gas-phase dissociative ionization e⁻ + CuH(dmap) → Cu(dmap)⁺ + H + 2 e⁻, dmap: 1-dimethylamino-2-propoxo by ωB97M-V//ωB97X-D3(BJ) (remark: not checked against measurements) => thermochemical threshold energy at 0 K 9.35 eV
SiH2Cl on Cu(111) by optB88-vdW//rev-vdW-DF2 (remark: the same calculation in rev-vdW-DF2 missed its lab check) => formation energy (against SiH4(g), HCl(g) and H2(g)) -1.34 eV
amorphous In-Zn-O with In:Zn = 1:1, O atom (bonded to 2 In and 2 Zn at 2.00 to 2.36 Å), pristine structure from quench run 1 by r2SCAN with semicore states (remark: such values missed their lab check; a learned potential made the glass) => quadrupole coupling C_Q of ¹⁷O -2.92 MHz
the product complex of the gas-phase ligand exchange MoO2Br2 + Si2H6 → MoH(O)2Br + SiH3SiH2Br, singlet by ωB97X-D3(BJ) => entropy at 298 K and 1 bar relative to the separated reactants -147.9 J/(mol K), total Hirshfeld charge on the first reactant's atoms -0.03 e